compound & space group & case & functional & result \\
\hline
ordered AlP0.25As0.75 & Amm2, #38 & with the lattice vectors of Ga4PAs3 & DFT (LDA) & calculated smallest direct gap 1.392 eV \\
ordered Hf0.5Zr0.5O2 & P-4m2, #115 & +2.4% biaxial strain parallel to (001), zero out-of-plane strain & DFT-PBEsol & mean distance to the nearest neighbour 2.087 Å; shortest distance from O to its first shell of neighbours 2.082 Å; longest distance from O to its first shell of neighbours 2.092 Å \\